Calculated properties

compound  space group  case  theory  remark  result  lab value
InAlO3  R3c  (11-20) surface, 10.3 Å film  PBE  -  CBM depth below vacuum 4.69 eV  -
BiSbSeTe2  R3m, #160  2D slab, 3 layers  HSE06@PBE  -  computed smallest direct gap 0.508 eV  -
Ge2Si3C3Sn2  P3m1  neutral Si-on-Ge antisite (3-fold site), 30-atom cell  r2SCAN+rVV10  -  density of states within about 0.4 eV of the Fermi energy 0.076 states/eV per atom  -
ZrSSe  P3m1, #156  2D slab, 3 layers  HSE06@PBE  doubtful  CBM depth below vacuum 4.78 eV  -
Pb2STe  R-3m, #166  arsenic on the tellurium site, 14.3% As  r2SCAN  doubtful  M_tot per cell 0.267 μ_B; maximum spin magnetic moment on a single atom 0.019 μ_B  -
Si5C  C2/m, #12  arsenic on the silicon site (site 1 of 5), 1 in 20  LDA  -  density of states within about 0.4 eV of the Fermi energy 0.146 states/eV per atom  -
rammelsbergite (NiAs2)  Pnnm  (100) surface, 7.1 Å film  PBEsol  -  density of states within about 0.2 eV of the Fermi energy 0.496 states/eV per atom  -
zinc germanium nitride(11-20) surface  R3m, #160  9.7 Å film  vdW-DF2  -  ionization potential (IP) 5.66 eV  -
HfP  Fm-3m  (001) surface, 7.9 Å film  PBEsol  doubtful: it includes the strain energy of another functional's geometry  surface energy per unit area 0.94 J/m2  -
Sb4SeSTe4  Pm, #6  2D slab, 1 layer  PBE+D3(BJ)  -  cleavage energy 0.41 J/m2  -
YNiC2(010) surface  Amm2, #38  6.7 Å film  PBEsol  -  surface energy per unit area 2.45 J/m2  -
alpha-cristobalite silica(001) surface  P4_32_12, #96  7.0 Å film  HSE06@PBE  -  CBM depth below vacuum 3.97 eV  SiO2 (phase not stated): electron affinity 0.9 eV